{"formula": "sublimation Al2(C6H9F3NO)2(Me)4(s) → Al2(C6H9F3NO)2(Me)4(g) (C6H9F3NO has SMILES CC(C)(C)N=C([O-])C(F)(F)F)", "case": "disordered molecular crystal modeled as ordered, space group P21/c, 2 formula units in the primitive cell", "xc": "r²SCAN+rVV10//rev-vdW-DF2", "remark": "the same calculation in rev-vdW-DF2 missed its lab check on differences between like compounds", "sublimation energy excluding zero-point and thermal contributions [kJ/mol]": 134.5, "enthalpy of sublimation at 298 K, estimated as the static sublimation energy minus 2RT [kJ/mol]": 129.5}
{"formula": "sublimation 1/2 Al2(OSiMe3)2H4(s) → AlC3H11OSi(g)", "case": "molecular crystal, space group C2/c, Z = 2 in the primitive cell", "xc": "r²SCAN+rVV10//rev-vdW-DF2", "remark": "the same calculation in rev-vdW-DF2 missed its lab check on differences between like compounds", "sublimation energy excluding zero-point and thermal contributions [kJ/mol]": 191.0, "enthalpy of sublimation at 298 K, estimated as the static sublimation energy minus 2RT [kJ/mol]": 186.0}
{"formula": "solid Zr(acac)3(OiPr)", "case": "molecular crystal, space group Pna21, 4 formula units per primitive cell", "xc": "rev-vdW-DF2", "remark": "this method missed its lab check on differences between like compounds; this functional's sublimation energies depend on the pseudopotentials", "sublimation energy excluding zero-point and thermal contributions [kJ/mol]": 150.0, "enthalpy of sublimation at 298 K, estimated as the static sublimation energy minus 2RT [kJ/mol]": 145.1, "intermolecular cohesive energy (molecules fixed in their crystal conformation) [kJ/mol]": 165.0, "energy change on relaxing an isolated molecule from its crystal geometry [kJ/mol]": -14.9}
{"formula": "solid Al(acac)3", "case": "molecular crystal, space group P21/c, 4 formula units per primitive cell", "xc": "PBE0-D4//rev-vdW-DF2", "remark": "the same calculation in rev-vdW-DF2 missed its lab check on differences between like compounds", "sublimation energy excluding zero-point and thermal contributions [kJ/mol]": 126.5, "ΔH_sub(298 K) [kJ/mol]": 121.4, "dispersion component (D4) of the static energy of sublimation [kJ/mol]": 135.9}
{"formula": "solid Zn(C11H22N2OPS)2 (C11H22N2OPS has SMILES CC(C)P([S-])(=NC(=O)N1CCCC1)C(C)C)", "case": "molecular crystal, space group P-1, 2 formula units per primitive cell", "xc": "rev-vdW-DF2", "remark": "this method missed its lab check on differences between like compounds; this functional's sublimation energies depend on the pseudopotentials", "sublimation energy excluding zero-point and thermal contributions [kJ/mol]": 206.1, "ΔH_sub(298 K) [kJ/mol]": 201.5, "intermolecular cohesive energy (molecules fixed in their crystal conformation) [kJ/mol]": 214.5, "energy change on relaxing an isolated molecule from its crystal geometry [kJ/mol]": -8.4}
{"formula": "the sublimation La2(C4H14NSi2)6(s) → La2(C4H14NSi2)6(g) (C4H14NSi2 has SMILES C[SiH](C)[N-][SiH](C)C)", "case": "molecular crystal, space group P-1, 2 formula units per primitive cell", "xc": "PBE0-D4//rev-vdW-DF2", "remark": "the same calculation in rev-vdW-DF2 missed its lab check on differences between like compounds", "sublimation energy excluding zero-point and thermal contributions [kJ/mol]": 172.6, "ΔH_sub(298 K) [kJ/mol]": 170.5, "dispersion component (D4) of the static energy of sublimation [kJ/mol]": 213.9}
{"formula": "solid Ga(PMe3)ClH2", "case": "molecular crystal, space group P21, 2 formula units per primitive cell", "xc": "rev-vdW-DF2", "remark": "this method missed its lab check on differences between like compounds; this functional's sublimation energies depend on the pseudopotentials", "sublimation energy excluding zero-point and thermal contributions [kJ/mol]": 93.7, "ΔH_sub(298 K) [kJ/mol]": 88.7, "intermolecular cohesive energy (molecules fixed in their crystal conformation) [kJ/mol]": 109.1, "energy change on relaxing an isolated molecule from its crystal geometry [kJ/mol]": -15.4}
{"formula": "Zn(C5H14N2)Cl2 (solid, SMILES for C5H14N2: CN(C)CCCN)", "case": "molecular crystal, space group P21/c, Z = 8 in the primitive cell", "xc": "r²SCAN-D4//rev-vdW-DF2", "remark": "the same calculation in rev-vdW-DF2 missed its lab check on differences between like compounds", "sublimation energy excluding zero-point and thermal contributions [kJ/mol]": 143.2, "enthalpy of sublimation at 298 K, estimated as the static sublimation energy minus 2RT [kJ/mol]": 138.3, "dispersion component (D4) of the static energy of sublimation [kJ/mol]": 46.0}
{"formula": "solid Lu(C5H5)3", "case": "molecular crystal, space group P212121, 4 formula units per primitive cell, hypothetical packing copied from the Yb analogue", "xc": "rev-vdW-DF2", "remark": "this method missed its lab check on differences between like compounds; this functional's sublimation energies depend on the pseudopotentials", "sublimation energy excluding zero-point and thermal contributions [kJ/mol]": 120.9, "ΔH_sub(298 K) [kJ/mol]": 115.3, "intermolecular cohesive energy (molecules fixed in their crystal conformation) [kJ/mol]": 124.1, "energy change on relaxing an isolated molecule from its crystal geometry [kJ/mol]": -3.2}
{"formula": "sublimation 1/2 Rh2(C3H3N2)2(CO)4(s) → RhC5H3N2O2(g) (C3H3N2 has SMILES c1cn[n-]c1)", "case": "orthorhombic molecular crystal, Pnma (No. 62), Z = 4", "xc": "r²SCAN+rVV10//rev-vdW-DF2", "remark": "the same calculation in rev-vdW-DF2 missed its lab check on differences between like compounds", "sublimation energy excluding zero-point and thermal contributions [kJ/mol]": 185.8, "enthalpy of sublimation at 298 K, estimated as the static sublimation energy minus 2RT [kJ/mol]": 180.8}
{"formula": "solid Zr(C13H14Si)(NMe2)2 (C13H14Si has SMILES c1c[cH-]c([Si]2(c3cc[cH-]c3)CCC2)c1)", "case": "molecular crystal, space group P-1, Z = 2 in the primitive cell", "xc": "PBE0-D4//rev-vdW-DF2", "remark": "the same calculation in rev-vdW-DF2 missed its lab check on differences between like compounds", "sublimation energy excluding zero-point and thermal contributions [kJ/mol]": 103.9, "enthalpy of sublimation at 298 K, estimated as the static sublimation energy minus 2RT [kJ/mol]": 98.9, "dispersion component (D4) of the static energy of sublimation [kJ/mol]": 124.2}
{"formula": "solid C9H27PSi3 (SMILES C[Si](C)(C)P([Si](C)(C)C)[Si](C)(C)C)", "case": "molecular crystal, space group P21/c, 4 formula units per primitive cell", "xc": "PBE0-D4//rev-vdW-DF2", "remark": "the same calculation in rev-vdW-DF2 missed its lab check on differences between like compounds", "sublimation energy excluding zero-point and thermal contributions [kJ/mol]": 83.3, "ΔH_sub(298 K) [kJ/mol]": 79.8, "dispersion component (D4) of the static energy of sublimation [kJ/mol]": 96.6}
{"formula": "sublimation 1/2 Hf2(hmds)2(NMe2)4Cl2(s) → HfC10ClH30N3Si2(g)", "case": "molecular crystal, space group C2/c, Z = 2 in the primitive cell", "xc": "r²SCAN+rVV10//rev-vdW-DF2", "remark": "the same calculation in rev-vdW-DF2 missed its lab check on differences between like compounds", "sublimation energy excluding zero-point and thermal contributions [kJ/mol]": 125.1, "enthalpy of sublimation at 298 K, estimated as the static sublimation energy minus 2RT [kJ/mol]": 120.1}
{"formula": "Ga(C2H7N)H3 (solid, SMILES for C2H7N: CNC)", "case": "molecular crystal, space group C2/c, Z = 4 in the primitive cell", "xc": "r²SCAN-D4//rev-vdW-DF2", "remark": "the same calculation in rev-vdW-DF2 missed its lab check on differences between like compounds", "sublimation energy excluding zero-point and thermal contributions [kJ/mol]": 73.6, "ΔH_sub(298 K) [kJ/mol]": 68.9, "dispersion component (D4) of the static energy of sublimation [kJ/mol]": 27.3}
{"formula": "SiI4(s)", "case": "molecular crystal, space group Pa-3, 8 formula units per primitive cell", "xc": "r²SCAN+rVV10//rev-vdW-DF2", "remark": "the same calculation in rev-vdW-DF2 missed its lab check on differences between like compounds", "sublimation energy excluding zero-point and thermal contributions [kJ/mol]": 76.7, "ΔH_sub(298 K) [kJ/mol]": 71.8}
{"formula": "solid Zr(C14H25N2)2(NEt2)2 (C14H25N2 has SMILES CC(=NC1CCCCC1)[N-]C1CCCCC1)", "case": "molecular crystal, space group P21/c, Z = 4 in the primitive cell", "xc": "r²SCAN-D4//rev-vdW-DF2", "remark": "the same calculation in rev-vdW-DF2 missed its lab check on differences between like compounds", "sublimation energy excluding zero-point and thermal contributions [kJ/mol]": 159.0, "enthalpy of sublimation at 298 K, estimated as the static sublimation energy minus 2RT [kJ/mol]": 154.1, "dispersion component (D4) of the static energy of sublimation [kJ/mol]": 120.2}